With GAM, we obtain for Mg3Zr2TaZn3Sn3 [#2] (P-1 configuration, 44% heteroatomic pairs) (remark: doubtful: it includes the strain energy of another functional's geometry) an energy relative to the P-1 order with 67% unlike pairs of -2.461 meV/atom.
With HSE06 hybrid DFT, we obtain for TiVMn2S8 [#2] (P-1 configuration, 33% heteroatomic pairs) (remark: doubtful: it includes the strain energy of another functional's geometry) an energy relative to the P-1 order with 67% unlike pairs of -5.681 meV/atom.